Calculated properties

Formula & Symmetry & Functional & Directional harmonic mean hole mass ⟨1/m_h*⟩⁻¹ [mₑ] \\
\hline
Al3P2As & Imm2 & WC & 0.300 \\